## C8H20S2Si2 [P-1]
r2SCAN with spin–orbit coupling results
spin-orbit-induced spin splitting in the valence band: 0.00 meV
valence-band spin-splitting coefficient α: 0.00 eV Å
spin splitting Δ_CB: 0.00 meV
spin-splitting coefficient α for conduction electrons: 0.00 eV Å